Li₂Ni₂MnO₆ (space group C2, monoclinic) by PBE+U → ΔHf -1.61 eV/atom
C14 Laves phase ZrRu₂ by PET-OMat-S (machine-learned potential) → ΔHf -0.37 eV/atom